First-principles data

Task: estimate the r²SCAN+rVV10 result for SnSbTe3 [P-1, no. 2].
Answer: cell parameter a 4.254 Å, b lattice parameter 7.303 Å and cell parameter along the c axis 10.43 Å

Task: estimate the r²SCAN result for a copper substitutional on magnesium in Sr4Mg3 [Cmmm, no. 65] (1 in 12).
Answer: electronic DOS in a window of about ±0.4 eV centered on the Fermi energy 0.979 states/eV per atom

Q: What does r²SCAN give for neutral carbon at an interstitial site in Sc2ZrNiCu2Al3 [Amm2, no. 38] (36-atom cell, from the pure elements)?
A: The defect formation energy is 0.10 eV.

Q: What does HSE give for a neutral boron monovacancy in Sc2Ir5B2Si [P4/mbm, no. 127] (40-atom cell, from the pure elements) (remark: doubtful: it includes the strain energy of another functional's geometry)?
A: The defect formation energy is 0.70 eV.

In experiments on SiO2 (phase not stated), the mean surface energy is 0.3 J/m².
Q: What does r²SCAN+D4 give for the (101) surface plane of low cristobalite (silicon dioxide) (12.3 Å film)?
A: The surface energy per unit area is 0.75 J/m2.

Task: estimate the r²SCAN result for the (10-10) surface plane of Hf6Si2P [P-62m, no. 189] (18.6 Å film).
Answer: computed band-gap energy 0.00 eV

Task: estimate the AM05 result for a niobium substitutional on tantalum (12-fold site) in Ta3B4 [Immm, no. 71] (1 in 15).
Answer: electronic DOS in a window of about ±0.4 eV centered on the Fermi energy 0.274 states/eV per atom

Q: What does PET-OMat-S (machine-learned potential) give for a neutral Zr-on-Co antisite (site 1 of 4) in Zr3Co8Ni [Cm] (36-atom cell, from the pure elements)?
A: The defect formation energy is 0.66 eV.

Q: What does r²SCAN give for the (101) surface of V4Fe5Ga [P4/mmm] (8.4 Å film) (remark: doubtful)?
A: The surface energy per unit area is 2.43 J/m2.

Q: What does r²SCAN give for Hg substituting for Au (next to 2 Au, 3 In and 4 Sb) in Au4In3Sb [Pmm2] (1 in 16)?
A: The substitution energy E_sub is 0.48 eV.

Q: What does r²SCAN give for a neutral Ba vacancy (6-fold site) in Ba2SrCr2O8 [R3m] (26-atom cell)?
A: The mean outward relaxation of the nearest neighbours around the defect is 0.054 Å and the max. displacement of host atoms is 0.170 Å.

Task: estimate the GGA-PBEsol result for an iodine substitutional on selenium (site 2 of 4) in KAsSe2 [Cc, no. 9] (1 in 16) (remark: doubtful: the result may have an error that comes from the set-up or the analysis).
Answer: average nearest-neighbor distance at the 2-coordinate dopant site 3.062 Å

Task: estimate the r²SCAN result for the (100) surface plane of Ti5WZn2 [I4/mmm, no. 139] (9.0 Å film).
Answer: work function Φ 4.29 eV

Q: What does r²SCAN give for the (100) surface plane of Ca2MgSbBi [Cmc2_1, no. 36] (9.4 Å film)?
A: The ionisation energy is 3.93 eV.

Q: What does PET-OMat-S+D3(BJ) (machine-learned potential) give for Sb6Se4S2Te3 [P-1, no. 2] (remark: doubtful: it relaxed to a cell whose proportions differ from the given one's by over 8%)?
A: The compression modulus is 35 GPa.

Q: What does r²SCAN+rVV10 give for the (110) surface of TiNi4 [I4/m] (11.9 Å film)?
A: The computed band-gap energy is 0.00 eV.